Task: estimate the r2SCAN+rVV10 result for LaNi3PtGa6 (space group Amm2).
Answer: mean atomic volume 15.4 A^3/atom